compound, symmetry, theory, V/N [Å^3/atom]
palladium platinum telluride PdPt3Te4, "C2/m, No. 12", HSE06, 21.5